Simulation summary

At the r2SCAN meta-GGA level, Sr2ThH8 (Immm) (temp. 300 K) shows a phonon frequency below which 50% of the heat is carried of 70 1/cm and a phonon frequency below which 90% of the heat is carried of 140 1/cm. At the r2SCAN meta-GGA level, Mg2GaPN4 (Pmn21) (temp. 300 K) shows a phonon frequency below which 50% of the heat is carried of 89 1/cm and a phonon frequency below which 90% of the heat is carried of 189 1/cm. At the r2SCAN meta-GGA level, zircon-type scandium orthovanadate (I41/amd) (temp. 300 K) shows a phonon frequency below which 50% of the heat is carried of 139 1/cm and a phonon frequency below which 90% of the heat is carried of 357 1/cm. At the r²SCAN+rVV10 level, AgGaSiSe4 (I-4) (temp. 300 K) shows a phonon frequency below which 50% of the heat is carried of 25 1/cm and a phonon frequency below which 90% of the heat is carried of 74 1/cm. At the r2SCAN meta-GGA level, Sr7H12Br2 (P-6) (temp. 300 K) shows a phonon frequency below which 50% of the heat is carried of 57 1/cm and a phonon frequency below which 90% of the heat is carried of 111 1/cm. According to r2SCAN meta-GGA, spinel CdRh2O4 (temp. 600 K) has a phonon frequency below which 50% of the heat is carried of 68 1/cm and a phonon frequency below which 90% of the heat is carried of 248 1/cm. At the r²SCAN+rVV10 level, ThSnI6 (P-31c) (at 300 K) shows a phonon frequency below which 50% of the heat is carried of 21 1/cm and a phonon frequency below which 90% of the heat is carried of 106 1/cm. According to r2SCAN meta-GGA, KLiYF5 (potassium lithium yttrium fluoride) (P21/c) (temp. 300 K) has a phonon frequency below which 50% of the heat is carried of 49 1/cm and a phonon frequency below which 90% of the heat is carried of 169 1/cm. According to r2SCAN meta-GGA, Hf2Te (C2/m) (temp. 300 K) has a phonon frequency below which 50% of the heat is carried of 36 1/cm and a phonon frequency below which 90% of the heat is carried of 101 1/cm. According to r2SCAN meta-GGA, K2SrP4O12 (I-4) (at 600 K) has a phonon frequency below which 50% of the heat is carried of 44 1/cm and a phonon frequency below which 90% of the heat is carried of 514 1/cm. At the r²SCAN+U level, NiWO4 (nickel(II) tungstate) (C2/m) (temp. 300 K) shows a phonon frequency below which 50% of the heat is carried of 52 1/cm and a phonon frequency below which 90% of the heat is carried of 117 1/cm. According to r2SCAN meta-GGA, KSn2(PO4)3 (R-3) (at 600 K) has a phonon frequency below which 50% of the heat is carried of 46 1/cm and a phonon frequency below which 90% of the heat is carried of 259 1/cm. At the r2SCAN meta-GGA level, ZnTeO4 (C2/c) (at 300 K) shows a phonon frequency below which 50% of the heat is carried of 53 1/cm and a phonon frequency below which 90% of the heat is carried of 186 1/cm. According to r²SCAN+rVV10, SnP2O6F2 (P-3) (temp. 300 K) has a phonon frequency below which 50% of the heat is carried of 56 1/cm and a phonon frequency below which 90% of the heat is carried of 133 1/cm. According to r2SCAN meta-GGA, Y6IrO12 (R-3) (temp. 600 K) has a phonon frequency below which 50% of the heat is carried of 66 1/cm and a phonon frequency below which 90% of the heat is carried of 170 1/cm. According to r²SCAN+U+rVV10, TlFeBr3 (Pnma) (temp. 300 K) has a phonon frequency below which 50% of the heat is carried of 23 1/cm and a phonon frequency below which 90% of the heat is carried of 99 1/cm.